Crystal	Space group	System	Method	MLIP migration energy for three-dimensional vacancy-mediated O diffusion [eV]
Ca3Al2O6	I4/mmm	ion: O, by: vacancy, directions: 3	a learned potential (on structures that it relaxed and DFT didn't)	3.59
MgSb2O6	P42/mnm	ion: O, by: vacancy, directions: 3	a learned potential (on structures that it relaxed and DFT didn't)	1.63